## hafnium at the [1-10] tilt Σ3 (111) symmetric coincidence-site-lattice grain boundary in BCC Mo, optimal segregation site, A = 0.69 nm² per solute atom
r2SCAN results
shortest Hf-Mo distance from the solute: 2.74 Å
QTAIM charge of the Hf solute: 1.28 e
Hf solute Voronoi volume: 18.5 Å^3